According to DFT (r2SCAN), KCo2As2 [I4/mmm] has a volumetric mass density of 5.33 g cm⁻³, an energy above the convex hull of competing phases of -53 meV/atom, a cohesive energy per atom of 3.58 eV/atom and a total density of states (TDOS) at EF of 0.36 per eV per atom.
Measurements on Li2BaSi (Pmmn) find a density of 2.95 g/cm³ (experimental). According to DFT (r2SCAN), Li2BaSi [Pmmn] has a volumetric mass density of 3.01 g cm⁻³, a cohesive energy per atom of 2.81 eV/atom and a total density of states (TDOS) at EF of 0.079 per eV per atom.
At the DFT (r2SCAN) level, KBi2ScO6 [R3] shows a volumetric mass density of 6.96 g cm⁻³, an energy above the convex hull of competing phases of 20 meV/atom and a cohesive energy per atom of 4.56 eV/atom.
At the r2SCAN+rVV10 level, Ba2CdI3Br3 [P31m] shows a volumetric mass density of 5.24 g cm⁻³ and a cohesive energy per atom of 3.36 eV/atom.
According to DFT (r2SCAN), La3Y2C [P63/mmc] has a volumetric mass density of 5.54 g cm⁻³, a cohesive energy per atom of 4.79 eV/atom and a total density of states (TDOS) at EF of 0.87 per eV per atom.
According to r2SCAN+rVV10, BaSn2SeI4 [I4/mcm] has a volumetric mass density of 5.71 g cm⁻³, an energy above the convex hull of competing phases of 66 meV/atom and a cohesive energy per atom of 3.24 eV/atom.
At the r2SCAN+rVV10 level, ZnBe2I4Br2 [Ibam] shows a volumetric mass density of 4.14 g cm⁻³, an energy above the convex hull of competing phases of 26 meV/atom and a cohesive energy per atom of 2.82 eV/atom.
At the DFT (r2SCAN) level, Bi2O2(BO3) [Cmc21] shows a volumetric mass density of 8.25 g cm⁻³, an energy above the convex hull of competing phases of 77 meV/atom, a cohesive energy per atom of 4.70 eV/atom and a total density of states (TDOS) at EF of 0.28 per eV per atom.
When ZrSiSe (P4/nmm) is measured, the density is 5.98 g/cm³ (tetragonal, X-ray density). At the rev-vdW-DF2 level, zirconium silicon selenide [P4/nmm] shows a volumetric mass density of 5.93 g cm⁻³, an energy above the convex hull of competing phases of -117 meV/atom and a total density of states (TDOS) at EF of 0.11 per eV per atom.
According to r2SCAN+rVV10, YNi3B2 [P6/mmm] has a volumetric mass density of 7.25 g cm⁻³, an energy above the convex hull of competing phases of 64 meV/atom, a cohesive energy per atom of 5.75 eV/atom and a total density of states (TDOS) at EF of 0.61 per eV per atom.
According to DFT (r2SCAN), RbNaNb2O6 [P4mm] has a volumetric mass density of 4.52 g cm⁻³, an energy above the convex hull of competing phases of 29 meV/atom and a cohesive energy per atom of 5.88 eV/atom.
According to DFT (r2SCAN), Sr2WO5 [Pna21] has a volumetric mass density of 6.63 g cm⁻³, an energy above the convex hull of competing phases of 4 meV/atom and a cohesive energy per atom of 6.18 eV/atom.